Simulation summary

Within rev-vdW-DF2, hfac* + HCOOH* → Hhfac* + HCOO* on Ir(211) (Hhfac: hexafluoroacetylacetone (enol), hfac: hexafluoroacetylacetonate) (remark: this method missed its lab check) is found to have a transition-state energy relative to the separately adsorbed reactants of 0.41 eV.
Within r2SCAN+rVV10//rev-vdW-DF2, the surface step CH2CHCH2* + O* → CH2CCH2* + OH* on the (0001) face of ruthenium (remark: the same calculation in rev-vdW-DF2 missed its lab check) is found to have a transition-state energy relative to the separately adsorbed reactants of 1.65 eV.
the reaction CH2CH* + O* → C2H2* + OH* on Mo(321) was studied in optB88-vdW//rev-vdW-DF2 (remark: the same calculation in rev-vdW-DF2 missed its lab check), where its transition-state energy relative to the separately adsorbed reactants equals 1.26 eV.
Within RPBE//rev-vdW-DF2, the elementary step cyclo[CCCH2CHCHCHCH2CH]* + O* -> cyclo[CCCH2CHCHCCH2CH]* + OH* on the Rh(211) surface is found to have a transition-state energy relative to the separately adsorbed reactants of 2.19 eV.